Calculated properties

Crystal & Method & Remark & Bond dissociation energy at 0 K [eV] \\
\hline
the gas-phase dissociation Rh(C2H4)(CO) → Rh(CO) + C2H4 & B2GP-PLYP-D3(BJ)//ωB97X-D3(BJ) & not checked against measurements & 1.39 \\
gas-phase dissociation GeH2(vinyl) → GeH(vinyl) + H & CCSD(T)//ωB97X-D3(BJ) & not checked against measurements & 2.33 \\